Calculated properties

## HfTiV2N4 in R3m, #160
MACE-MPA-0 (machine-learned potential) results
bulk modulus: 247 GPa

## Ca3Mg2Ag in P4/mmm, #123
PET-OMat-S (machine-learned potential) results
bulk modulus: 26 GPa

## V6CrOs4Ru in Imm2
PET-OMat-S (machine-learned potential) results
bulk modulus: 263 GPa

## In2AlAs3 in C2221
PET-OMAD-S (machine-learned potential) results
bulk modulus: 57 GPa

## Ga4SiGeSe2 in I-4, #82
PBEsol results
bulk modulus: 61 GPa

## CsBiSSe in R3m
r2SCAN results
bulk modulus: 37 GPa

## Y8Ge5Sn in I-4, #82
HSE06 results
bulk modulus: 69 GPa

## ScNi6Si6 in P6/mmm, #191
SevenNet-0 (machine-learned potential) results
bulk modulus: 164 GPa

## Hf3TiIn2Al2 in I4mm, #107
r2SCAN results
bulk modulus: 111 GPa

## CdCuSi2P4 in I-4, #82
PBEsol results
bulk modulus: 91 GPa

## YRhAu2 in I4/mmm
PET-OMat-S (machine-learned potential) results
bulk modulus: 131 GPa

## Mg4Rh2PtAu in R-3m, #166
MACE-MPA-0 (machine-learned potential) results
bulk modulus: 109 GPa

## Li4CuNCl2 in Immm, #71
PBEsol results
bulk modulus: 41 GPa

## Nb6Mn7 in R-3m
PBEsol results
bulk modulus: 244 GPa

## Sc3Ta2NbC6 in C2/m, #12
SevenNet-l3i5 (machine-learned potential) results
bulk modulus: 214 GPa

## Ir3Rh5Co8 in P3m1, #156
PET-OMat-S (machine-learned potential) results
bulk modulus: 204 GPa